According to r2SCAN meta-GGA, an isolated Mn impurity in W (remark: it replaces W) has a heat of solution ΔH_sol from the pure element of 0.58 eV, a ΔH_sol at saturation of 0.58 eV, a solute relaxation volume of -2.2 Å³ per solute atom and a μ_solute of 3.3 μB. According to r2SCAN meta-GGA, the dilute point defect Sc_Ti in Ti6C2O (P42/mnm, tetragonal) (remark: with a chemical potential of -0.11 eV for the replaced atom) has a heat of solution ΔH_sol from the pure element of 0.39 eV.